Calculated properties

With r2SCAN, we obtain for Ac2 K3 O6 Y1 (C2/m) a nearest-neighbour Y–O distance of 2.33 Å, a nearest-neighbour Ac–O distance of 2.53 Å and a nearest-neighbour K–O distance of 2.78 Å. With r2SCAN, we obtain for In2 Mg5 Sn1 (I4/mmm) a number of 5s electrons per indium atom in filled states of 1.4, an occupied In 5s band center relative to the Fermi level of -5.55 eV, a number of 5p electrons per indium atom in filled states of 2.9, an occupied In 5p band center relative to the Fermi level of -3.11 eV, a number of 5s electrons per tin atom in filled states of 1.8 and an occupied Sn 5s band center relative to the Fermi level of -7.59 eV. With r2SCAN, we obtain for Be1 S3 Sc1 Tl1 (Cmcm) a nearest-neighbour Be–S distance of 2.09 Å, a nearest-neighbour Sc–S distance of 2.57 Å and a nearest-neighbour Tl–S distance of 3.23 Å. With r2SCAN, we obtain for MgZn2SeO6 (C2/c) an effective mass of electrons of 0.34 m_0. With r2SCAN, we obtain for Fe1 P2 Sc6 (Pmc2_1) a cell volume per atom of 19.1 Å^3/atom. With r2SCAN+rVV10, we obtain for C12H32N2O20P4Sn6 (P-1) a bulk/shear modulus ratio of 1.83, a speed of longitudinal sound waves of 3.84 km s⁻¹, a transverse sound velocity of 2.16 km s⁻¹, a Debye-averaged speed of sound of 2.40 km s⁻¹, a Debye temp. of 329 K and a minimum phonon thermal conductivity of 0.96 W/m·K. Calculations on Ce1 Cs2 La1 Se4 (P-3m1) with r2SCAN+rVV10 yield an effective mass of electrons of 6.20 m_0. With r2SCAN+rVV10 shifted to the HSE06 gap, we obtain for Sc2Se3 (P-3m1) a zero-frequency electronic refractive index of 2.73, an ε∞ of 7.47, a n at 589 nm of 3.04, a zero-frequency electronic birefringence Δn(0) of 0.250, a double refraction for 589 nm light of 0.368 and a direct absorption onset at α = 1 μm⁻¹ of 2.81 eV. Calculations on Co1 Fe1 Ge4 (Cmmm) with r2SCAN yield an average interband ε₂ between 800 and 2500 nm of 4.7. With r2SCAN, we obtain for Au1 Ga4 Ir3 La2 (P-4m2) a lightness in the CIE L*a*b* color space of 77, a CIELAB a* of -1, a CIE b* of -1 and a CIELAB chroma C* of 2. With r2SCAN, we obtain for Cu1 S4 Ti1 Zr1 (Imma) a product of resistivity and electron mean free path along the least favourable axis of 37.4 ×10⁻¹⁶ Ω m² and a spin polarization of the current of 31 %. With r2SCAN+rVV10 shifted to the HSE06 gap, we obtain for Cu1 Rb1 Se3 U1 (Cmcm) a zero-frequency electronic refractive index of 2.41, an ε∞ of 5.82, a n at 589 nm of 2.66, a zero-frequency electronic birefringence Δn(0) of 0.345, a double refraction for 589 nm light of 0.614 and a direct absorption onset at α = 1 μm⁻¹ of 2.34 eV. With r2SCAN+rVV10, we obtain for Au2 Ba1 S3 Se1 Sn1 (P1) a second-order elastic constant C44 of 15.5 GPa, a second-order elastic constant C55 of 17.5 GPa, a second-order elastic constant C66 of 8.7 GPa, a second-order elastic constant C14 of -0.7 GPa, a second-order elastic constant C15 of -7.1 GPa and a second-order elastic constant C16 of -2.1 GPa. Calculations on Ir1 Zr4 (I4/m) with r2SCAN yield an incompressibility of 115 GPa. Calculations on BaCa(CO3)2 (P21/m) with r2SCAN yield a second-order elastic constant C11 of 131 GPa, a second-order elastic constant C12 of 31.7 GPa, a second-order elastic constant C13 of 35.8 GPa, a second-order elastic constant C22 of 147 GPa, a second-order elastic constant C23 of 55.8 GPa and a second-order elastic constant C33 of 74.2 GPa. With r2SCAN+rVV10, we obtain for AgAlTeSe (I212121) a shear modulus G of 16.0 GPa, a Young's modulus E of 43.6 GPa, a ν of 0.36, a ρ of 5.22 g/cc, an incompressibility K of 53.2 GPa and a universal anisotropy of 0.71. Calculations on C14H24N6Rb2 (P-1) with r2SCAN+rVV10 yield a ΔEf of -0.14 eV per atom. Calculations on Nb1 Ni9 Si2 (P4/mmm) with r2SCAN yield a hyperbolic bandwidth of 0.00 eV and an average interband ε₂ between 800 and 2500 nm of 52. Calculations on Sn1 Y6 Zn5 (Cmmm) with r2SCAN yield a density of states at the Fermi level with spin-orbit coupling of 0.80 per eV per atom. With r2SCAN, we obtain for Bi1 Mg3 N1 (C2/m) a 400–700 nm absorption cross section per volume of a sphere in water in the small-particle limit of 22 μm²/μm³ and a 700–1350 nm absorption cross section per volume of a sphere in water in the small-particle limit of 4.8 μm²/μm³. Calculations on B2 Co5 Mn1 Sc2 (P4/mbm) with r2SCAN yield a volume dependence of the magnetic moment, ∂ln m/∂ln V of 1.56 and an incompressibility K of 172 GPa. Calculations on Cr2 Hf1 Mg1 S6 (R3) with r2SCAN yield a bulk/shear modulus ratio of 1.98, a speed of longitudinal sound waves of 5.88 km s⁻¹, a transverse sound velocity of 3.23 km s⁻¹, a Debye-averaged speed of sound of 3.60 km s⁻¹, a Debye temp. of 403 K and a minimum phonon thermal conductivity of 0.97 W/m·K. Calculations on Ca2 Co1 O5 Pd1 (Cmc2_1) with r2SCAN+U yield a separation of the two highest valence bands in the VBM spin channel of 0.00 eV. Calculations on AgSn2(PO4)3 (R-3c) with r2SCAN yield a me* in the ab plane of 0.43 m_0 and a c-axis electron effective mass of 0.42 m_0. Calculations on C15H18N2O (P1) with r2SCAN+rVV10 yield a ΔEf of -0.09 eV per atom. With r2SCAN shifted to the HSE06 gap, we obtain for Mn1 Np1 O8 Y2 (C2/m) a n(589 nm) at 13° from the a axis of 2.06, a n (E ∥ b, λ = 589 nm) of 2.28 and a refractive index at 589 nm at 19° to the c axis of 2.30. Calculations on Ca2 P3 Pd6 (P-62m) with r2SCAN yield a cell volume per atom of 17.2 Å^3/atom. With r2SCAN, we obtain for Mn2 Si1 Ta1 (Fm-3m) a number of 3d electrons per manganese atom in filled states of 6.1, an occupied Mn 3d band center relative to the Fermi level of -1.83 eV, a number of 5d electrons per tantalum atom in filled states of 4.1, an occupied Ta 5d band center relative to the Fermi level of -3.15 eV, a number of 3p electrons per silicon atom in filled states of 3.0 and an occupied Si 3p band center relative to the Fermi level of -4.50 eV. With r2SCAN+rVV10, we obtain for C12H8CdCl2N2 (C2/c) a conduction-band effective mass at 30° from [101] of 1.1 m_0, a me*[010] of 2.9 m_0 and a conduction-band effective mass at 14° from [10−1] of 9.1 m_0. Calculations on Mo1 Nb1 Ta1 W1 (F-43m) with r2SCAN yield a cell volume per atom of 16.7 Å^3/atom. Calculations on Cd2 Ga1 O4 Rb1 (I-42m) with r2SCAN yield a magnitude of the O quadrupole coupling constant of 5.08 MHz and a highest pure quadrupole resonance frequency of oxygen of 1.52 MHz. Calculations on SrCu2SnSe4 (copper strontium tin selenide) (I222) with r2SCAN+rVV10 yield a mean energy of the filled selenium 4p states measured from the valence band edge of -3.74 eV.